Simulation summary

Calculations on nitrogen substituting for oxygen near the interface of amorphous HfO₂ on amorphous InGa₃Zn₂O₈ (within non-crystalline InGa₃Zn₂O₈, 2.3 Å from interface no. 1) with TASK (remark: one site in one model; a metastable level in HSE06; includes a wider rearrangement of the stack; its depth differs with its charge; the same calculation in HSE06 missed its lab check) yield a (+4/+3) charge transition level above the a-InGa₃Zn₂O₈ VBM of 1.49 eV.